First-principles data

formula & symmetry & system & theory & remark & result \\
\hline
wurtzite AlN & P63mc & Zr on Al's site next to interstitial H & PBE0 & - & transition level above valence band (+2/0) 2.79 eV; transition level above valence band (0/-1) 5.50 eV \\
As$_2$SeS$_2$ & P2$_1$/c & missing S atom, Wyckoff position 4e at (0.37, 0.63, 0.38) & HSE06 & further charges may be stable & transition level above valence band (+2/0) 0.45 eV; transition level below conduction band (+2/0) 1.35 eV \\
HfZrO$_4$ & Pc & Sc incorporated on the Hf sublattice complexed with Sc incorporated on the Hf sublattice, compositionally ordered alloy & HSE06 & - & transition level above valence band (0/-2) 1.34 eV; transition level below conduction band (0/-2) 4.25 eV \\
baddeleyite (ZrO$_2$) & - & F incorporated on the O sublattice complexed with Y incorporated on the Zr sublattice & PBE0 & - & transition level above valence band (+1/0) 0.65 eV; transition level above valence band (0/-1) 5.58 eV \\
sillenite-type Bi$_{12}$GeO$_{20}$ & - & missing O atom, 8c site (0.1, 0.1, 0.1) & r²SCAN with HSE06 band edges & further charges may be stable & transition level above valence band (+2/0) 2.35 eV; transition level below conduction band (+2/0) 1.27 eV \\
B3 MgTe & - & F incorporated on the Te sublattice & HSE06 & further charges may be stable & transition level above valence band (+1/-1) 2.45 eV; transition level below conduction band (+1/-1) 0.88 eV \\
MgBe$_2$S$_3$ & Cc & Li incorporated on the Mg sublattice & r²SCAN with HSE06 band edges & - & transition level above valence band (0/-1) 0.97 eV; transition level below conduction band (0/-1) 3.14 eV \\
La4N2Se3 & C2/c & Dy on La's site, site 8f at 0.16 0.42 0.57 & r²SCAN+rVV10 with HSE06 band edges & further charges may be stable; 4f levels left out & transition level above valence band (+4/0) 0.46 eV; transition level below conduction band (+4/0) 1.93 eV \\
Mg$_2$SeS & P3m1 & Mn incorporated on the Mg sublattice, 1b site (1/3, 2/3, 0.48) & HSE06 & - & transition level above valence band (+1/0) 0.17 eV; transition level below conduction band (+1/0) 3.69 eV \\
3C-SiC & F-43m & Sn on C's site & HSE06 & - & transition level above valence band (+3/+2) 0.18 eV; transition level below conduction band (+3/+2) 2.05 eV; transition level above valence band (+2/+1) 0.51 eV; transition level below conduction band (+2/+1) 1.72 eV; transition level above valence band (+1/0) 0.96 eV; transition level below conduction band (+1/0) 1.27 eV \\
β-K2SO4-type Ba$_2$SiO$_4$ & - & P incorporated on the Si sublattice & r²SCAN with HSE06 band edges & further charges may be stable & transition level above valence band (+1/-1) 5.33 eV; transition level below conduction band (+1/-1) 1.09 eV \\
LiH & Fm$\bar{3}$m & missing Li atom & HSE06 & - & transition level above valence band (+1/-1) 1.62 eV; transition level below conduction band (+1/-1) 2.35 eV \\
Ca4Nb2O9 & P21/c & Sm on Ca's site, site 4e at 0.29 0.5 0.77 & r²SCAN with HSE06 band edges & further charges may be stable; 4f levels left out & transition level above valence band (+1/0) 4.35 eV; transition level below conduction band (+1/0) 0.60 eV \\
cubic In$_2$O$_3$ & - & Sn incorporated on the In sublattice complexed with a missing O atom & r²SCAN & - & transition level above valence band (+3/+1) 1.31 eV \\
sapphire (Al$_2$O$_3$) & - & Zn incorporated on the Al sublattice complexed with Cu in an interstitial position & HSE06 & the host may rearrange around Zn_Al–Cu_i(-2); Zn_Al–Cu_i can rearrange into a lower defect & transition level above valence band (0/-2) 7.53 eV; transition level below conduction band (0/-2) 0.57 eV \\
tetragonal perovskite SrHfO$_3$ & - & Li incorporated on the Sr sublattice & DD-RSH-CAM & The perfect crystal gains by a distortion that a defect or a carrier set off in another calculation, so it is probably unstable at 0 K, and these numbers are for the undistorted form & transition level above valence band (+1/0) 1.46 eV; transition level below conduction band (+1/0) 5.59 eV; transition level above valence band (0/-1) 1.78 eV; transition level below conduction band (0/-1) 5.28 eV \\
DyPS4 & I41/acd & S interstitial (S_i) & HSE06 & 4f levels left out & transition level above valence band (+2/0) 0.88 eV; transition level below conduction band (+2/0) 2.33 eV; transition level above valence band (0/-2) 2.51 eV; transition level below conduction band (0/-2) 0.70 eV \\
magnesite (MgCO$_3$) & - & N incorporated on the O sublattice & HSE06 & further charges may be stable & transition level above valence band (0/-1) 3.53 eV; transition level below conduction band (0/-1) 3.63 eV \\
Mg$_3$V$_2$O$_8$ & R$\bar{3}$m & missing Mg atom & r²SCAN with HSE06 band edges & further charges may be stable & transition level above valence band (+2/0) 0.78 eV; transition level below conduction band (+2/0) 4.20 eV; transition level above valence band (0/-1) 1.27 eV; transition level below conduction band (0/-1) 3.71 eV; transition level above valence band (-1/-2) 1.37 eV; transition level below conduction band (-1/-2) 3.61 eV \\
SrMgP$_3$O$_2$N$_5$ & P2$_1$/c & missing Mg atom & HSE06 & further charges may be stable & transition level above valence band (-1/-2) 1.07 eV; transition level below conduction band (-1/-2) 4.55 eV \\
Cu2CdSiTe2Se2 & Fmm2 & In on Cd's site & r²SCAN+rVV10 with HSE06 band edges & - & transition level above valence band (+1/0) 1.03 eV; transition level below conduction band (+1/0) 0.15 eV; transition level above valence band (0/-1) 1.12 eV; transition level below conduction band (0/-1) 0.06 eV \\
bixbyite Y$_2$O$_3$ & - & H in an interstitial position & PBE0 & - & transition level above valence band (+1/-1) 3.87 eV \\
Bi$_{10}$Mo$_3$O$_{24}$ & C2 & Bi self-interstitial & HSE06 & further charges may be stable & transition level above valence band (+5/+3) 0.45 eV; transition level below conduction band (+5/+3) 3.36 eV; transition level above valence band (+3/+1) 2.36 eV; transition level below conduction band (+3/+1) 1.46 eV; transition level above valence band (+1/-1) 2.71 eV; transition level below conduction band (+1/-1) 1.11 eV \\
HfS2 & R-3m & Al on Hf's site & r²SCAN+rVV10 with HSE06 band edges & further charges may be stable & transition level above valence band (0/-1) 0.25 eV; transition level below conduction band (0/-1) 1.57 eV \\
Ca$_2$TiO$_4$ & Pnma & Sm incorporated on the Ca sublattice, 4c site (0.22, 0.25, 0.49) & r²SCAN with HSE06 band edges & further charges may be stable; 4f levels left out & transition level above valence band (+1/0) 4.45 eV; transition level below conduction band (+1/0) 1.38 eV \\
InAlSb$_2$ & I$\bar{4}$2d & H in an interstitial position & r²SCAN+rVV10 with HSE06 band edges & - & transition level above valence band (+1/-1) 0.51 eV; transition level below conduction band (+1/-1) 0.82 eV \\
zincite (ZnO) & - & Cl incorporated on the O sublattice complexed with a missing Zn atom & r²SCAN & - & transition level above valence band (+1/0) -0.13 eV; transition level above valence band (0/-1) 0.27 eV \\
A-type La$_2$O$_3$ & - & C incorporated on the La sublattice & HSE06 & C_La(-5) may not be converged; C_La can rearrange into a lower defect; the host may rearrange around C_La(-5); the host may rearrange around C_La(-4) & transition level above valence band (-4/-5) 4.39 eV; transition level below conduction band (-4/-5) 0.91 eV \\
ScGa$_3$N$_4$ & Cm & H in an interstitial position & r²SCAN with HSE06 band edges & - & transition level above valence band (+1/-1) 2.74 eV; transition level below conduction band (+1/-1) 0.65 eV \\
luzonite-type InGa$_3$N$_4$ & - & C incorporated on the N sublattice & HSE06 & further charges may be stable & transition level above valence band (0/-1) 1.12 eV; transition level below conduction band (0/-1) 1.02 eV \\
spinel Sn3N4 & Fd-3m & Sn vacancy, site 16d at 0.5 0.5 0.5 & r²SCAN with HSE06 band edges & further charges may be stable & transition level above valence band (+4/+3) 0.49 eV; transition level below conduction band (+4/+3) 1.15 eV; transition level above valence band (+3/+2) 0.62 eV; transition level below conduction band (+3/+2) 1.01 eV; transition level above valence band (+2/0) 1.49 eV; transition level below conduction band (+2/0) 0.15 eV \\
Ca$_3$Ga$_2$N$_4$ & C2/c & missing N atom, 8f site at (0.12, 0.33, 0.02) & r²SCAN with HSE06 band edges & further charges may be stable & transition level above valence band (+3/+2) 0.18 eV; transition level below conduction band (+3/+2) 3.00 eV; transition level above valence band (+2/+1) 0.51 eV; transition level below conduction band (+2/+1) 2.67 eV; transition level above valence band (+1/-1) 2.50 eV; transition level below conduction band (+1/-1) 0.68 eV \\